Q: What does PBEsol give for Mn3Pt12Ga [P4/mmm]?
A: The bulk modulus is 250 GPa.

Q: What does r2SCAN give for CsRb2Ag3AsP [R3m]?
A: The bulk modulus is 24 GPa.

Q: What does PET-MAD-S 1.6 (machine-learned potential) give for Fr4HgAsP [P2_1/m]?
A: The bulk modulus is 15 GPa.

Q: What does PBEsol give for CaMnRuSi2 [I-4m2]?
A: The bulk modulus is 120 GPa.